Simulation summary

[rev-vdW-DF2] CH3_ad on the mixed Al–Sc termination of Al3Sc(111) already covered by Sc adatoms at an areal density of 10.3 nm⁻², simulation cell of 1.16 nm² in the surface plane: nearest-neighbour C_ads–Sc_surf distance = 2.46 Å, intra-adsorbate C–H bond length = 1.12 Å